Pd₂AgAl [P4/mmm, No. 123]
functional: DFT (PBEsol)
Debye temperature derived from elastic moduli: 327.7 K

BeHg₂Zn₂Se₅ [I-4m2, No. 119]
functional: DFT (PBEsol)
Debye temperature derived from elastic moduli: 220.2 K

CsInBr₃ [Imm2, No. 44]
functional: DFT (PBEsol)
Debye temperature derived from elastic moduli: 83.57 K

ScGaAl₃N₅ [Imm2, No. 44]
functional: DFT (PBEsol)
Debye temperature derived from elastic moduli: 677.0 K

Ba₄RhAsBrCl [P2/m, No. 10]
functional: PET-MAD-S 1.6 (machine-learned potential)
Debye temperature derived from elastic moduli: 181.4 K

Na₂Li₂BaP₂ [R-3m, No. 166]
functional: DFT (PBEsol)
Debye temperature derived from elastic moduli: 365.1 K

NiPtPb₂ [P-3m1, No. 164]
functional: hybrid DFT (HSE06)
Debye temperature derived from elastic moduli: 206.6 K

AgCd2InS4 [I-42m]
functional: DFT (LDA)
Debye temperature derived from elastic moduli: 218.1 K

GaAl₂BAs₄ [Pmm2, No. 25]
functional: GFN1-xTB (tight binding)
Debye temperature derived from elastic moduli: 346.7 K

ZrWNb₂ [Fm-3m, No. 225]
functional: DFT (PBEsol)
Debye temperature derived from elastic moduli: 250.3 K

Cs2SeN2 [R-3m]
functional: BEEF-vdW
Debye temperature derived from elastic moduli: 142.9 K

ScAgGa [P-6m2, No. 187]
functional: hybrid DFT (HSE06)
Debye temperature derived from elastic moduli: 351.5 K

Mg2AgGaTe4 [I-42m]
functional: DFT (PBEsol)
Debye temperature derived from elastic moduli: 178.6 K

RbIBr₂ [R-3m, No. 166]
functional: DFT (PBEsol)
Debye temperature derived from elastic moduli: 100.5 K

GaAl6Sb3As4 [C2/m]
functional: DFT (PBEsol)
Debye temperature derived from elastic moduli: 283.4 K

Ti₂GaN [R-3m, No. 166]
functional: DFT (PBEsol)
Debye temperature derived from elastic moduli: 594.0 K

Sr₄Sb₂O [I4mm, No. 107]
functional: DFT (r2SCAN)
Debye temperature derived from elastic moduli: 258.0 K

Rh₂CuZn₃ [Cmmm, No. 65]
functional: DFT (PBEsol)
Debye temperature derived from elastic moduli: 379.4 K

PbMgCd2Zn2Se6 [Cm]
functional: PET-OMat-S (machine-learned potential)
Debye temperature derived from elastic moduli: 179.1 K

MgZr₂O₅ [Cmcm, No. 63]
functional: DFT (PBEsol)
Debye temperature derived from elastic moduli: 515.8 K

Rb₂Cu₂HfS₄ [C222, No. 21]
functional: DFT (PBEsol)
Debye temperature derived from elastic moduli: 241.0 K

Ge₄S₂SeTe [Cm, No. 8]
functional: DFT (PBEsol)
Debye temperature derived from elastic moduli: 255.5 K

Ca3SnSe4 [Pm-3m]
functional: DFT (PBEsol)
Debye temperature derived from elastic moduli: 294.8 K

RuCu [I4₁/amd, No. 141]
functional: DFT (PBEsol)
Debye temperature derived from elastic moduli: 401.6 K